At the HSE06 level, orthorhombic Ba2Bi2LiAgS2Se4 in No. 38 (remark: doubtful: it includes the strain energy of another functional's geometry) shows an energy of mixing ΔE_mix (reference states: BaBiLiSSe2 and BaBiAgSSe2, both in space group Cmcm) of -1.772 meV per atom.